First-principles data

With BEEF-vdW on rescaled rev-vdW-DF2 geometries, we obtain for outward diffusion of P at the Si-terminated TaSi2(10-12) surface (1.0 P atoms/nm², from its most stable site 2.15 to 4.3 Å deep to that up to 2.15 Å deep) (remark: not checked against measurements; metastable, as a structure with a displaced host atom lies over 1 eV lower; a lower route may have been missed; the saddle leads to a state with a displaced host atom; not the effective barrier, as the route passes a lower minimum that would trap the atom) an E_TS − E_IS without zero-point energy of 0.22 eV.